First-principles data

MoNi5Zn4 (P4/mmm, tetragonal) was studied in r2SCAN, where its plasma frequency equals 4.81 eV, its root-mean-square Fermi velocity equals 4.92 ×10⁵ m/s, its resistivity–mean free path product (ρλ) equals 11.5 ×10⁻¹⁶ Ω m², its ħω_p,min equals 4.74 eV, its highest plasma frequency ωp in any direction equals 4.95 eV and its ρλ along the most favorable axis equals 10.9 ×10⁻¹⁶ Ω m².
Within r2SCAN+rVV10, C7H12O10PbS (P-1) is found to have an elastic stiffness C44 of 13.5 GPa, an elastic stiffness C55 of 13.6 GPa, an elastic stiffness C66 of 8.0 GPa, an elastic stiffness C14 of 2.4 GPa, an elastic stiffness C15 of -1.1 GPa and an elastic stiffness C16 of 0.5 GPa.
Within r2SCAN+rVV10, GaTe (gallium telluride) (R-3m, rhombohedral) is found to have an energy spacing of the two uppermost valence bands of 1.12 eV.
Within r2SCAN, YFeGe (I4/mmm, tetragonal) is found to have a maximum ρλ over the transport axes of 29.7 ×10⁻¹⁶ Ω m² and a current spin polarization of -21 %.